cyclo-CH(O)CHCH2CH2CHCH_ads at the Rh(211) surface by rev-vdW-DF2 → d(O_ads–Rh_surf), shortest 1.94 Å, d(C_ads–Rh_surf), shortest 2.13 Å, r(O–C) within the adsorbate 1.41 Å, longest intra-adsorbate C-C bond length 1.53 Å